Simulation summary

compound, space group, system, theory, remark, result, measured
SrZrSi2O7, P21/c, (100) surface, r²SCAN, -, ionisation energy 6.77 eV, -
Ti₆Bi₂P, P6̄2m, -, r²SCAN, -, density ρ 7.46 g cm⁻³; ΔE vs. competing phases -1 meV atom⁻¹; crystal binding energy relative to isolated atoms 4.56 eV per atom; total density of states (TDOS) at EF 0.91 per eV per atom, -
V₃Cr₂, I4/mmm, -, PBEsol+DMFT at 600 K with a fixed double counting, -, magnetic-ion contribution to the states at the poorer edge of the DMFT gap (0 if there is no gap or a wide band sets it) 0.00 %, -
BaHgS₂, Pmc2₁, -, r2SCANh, -, theoretical energy gap 2.01 eV, -
Ag₄TeSe₂, C2/m, -, G₀W₀@r2SCAN, -, lowest direct r2SCAN+G0W0 bandgap 0.28 eV; offset of the smallest direct gap above the band gap in G0W0 starting from r2SCAN 0.00 eV, -
Zr₅ZnSn₃, P6₃/mcm, -, r²SCAN, -, density ρ 7.59 g cm⁻³; ΔE vs. competing phases -50 meV atom⁻¹; crystal binding energy relative to isolated atoms 5.03 eV per atom; total density of states (TDOS) at EF 0.67 per eV per atom, -
Al₄SiO₈, P2₁, -, r²SCAN, -, K0 174 GPa, "Al4SiO8 (mullite, Pbam): bulk modulus 167.5 GPa (single crystal, 298 K, derived from single-crystal elastic constants, resonant ultrasound spectroscopy)"
Zr₈Bi, I4/mmm, -, r²SCAN, -, V/N 23.4 Å3/atom, -
Cs₂RbScF₆, Fm3̄m, -, r²SCAN, -, V/N 20.6 Å3/atom, -
BaSrO₂, Fd3̄m, -, HISS, -, band gap calculated with HISS 4.50 eV; offset of the lowest direct gap above the band gap calculated with HISS 0.00 eV, -
SrCa₂(PO₄)₂, R3̄m, -, AFQMC on cohesion (with the RPA's size correction), -, auxiliary-field QMC cohesive energy E_coh 5.78 eV per atom; correlation fraction of the cohesive energy (E_coh^corr/E_coh) 33.8 %, -
NdSmMn₄Ge₄, P4/mmm, -, r²SCAN, 4f moments left out, net magnetization 0.00 μB per atom, -
Sc₂MoO₆, P4₂/mnm, -, r²SCAN, -, ΔHf -3.06 eV per atom, -
Ni₇(PO₄)₆, P1̄, -, r2SCAN+U, -, shear modulus of elasticity 50 GPa; E-modulus 130 GPa, -
PON₉, P2₁/c, -, r²SCAN, -, r2SCAN electronic dielectric constant 2.55, -
TaCu₃, Fm3̄m, (211) surface, r²SCAN, -, work function 4.46 eV, -
GaSbO₄·H₂O, P1̄, -, derived from the RPA on the volume (on r2SCAN's orbitals), -, density calculated in the random-phase approximation 4.749 g cm⁻³, -
MnFe₂B₄, Immm, (112) surface, r2SCAN+rVV10, -, work function 5.09 eV, -
CaGa2O4, C2, -, HSE06, -, theoretical energy gap 4.56 eV, -
Fe₈Pt, I4/mmm, (110) surface, r²SCAN, -, surface formation energy 2.30 J m-2, -
Co₃Sn₂S₂, R3̄m, transition: Curie, r2SCAN linear response, -, TC^MFA (linear response) 126 K; linear-response Curie–Weiss temperature ΘCW 126 K; linear-response magnon bandwidth W 299 meV, -
YBi3O6, R-3, -, HSE06, -, theoretical energy gap 3.51 eV, -
Fe₂AuGaTe₄, I4̄2m, -, UppASD on a fit to orders in HSE06, -, Néel temperature TN adopted in atomistic spin dynamics (ASD) 321 K; magnon linewidth at the top of the spin-wave spectrum (300 K) 3.8 THz, -
Ba₃RuO₆, P2₁/c, -, constrained RPA (on r2SCAN's bands without spin), -, "JH (cRPA, frontier d bands) 0.20 eV; energy needed to transfer an electron from one ion to another, normalized by its orbitals' broadening from hopping 3.26; U/W (cRPA, frontier d bands) 3.18; U_cRPA (frontier d bands) 2.5 eV", -